Calculated properties

amorphous HfO2 on monolayer WSe2, Se atom (bonded to 1 O at 1.72 Å and 3 W at 2.49 to 2.54 Å; 1.7 Å from the defect's centre; 1.4 Å into the monolayer WSe2 from the interface) at an O dangling bond (backed by one Hf) (charge +1; 0.3 Å into the amorphous HfO2 from the interface) in a stack by HSE06 on HSE06+D3(BJ) geometries (remark: one small model of the interface; includes a wider rearrangement of the stack; atoms move off their sites) -> ground-state IAO charge of Se 0.60 e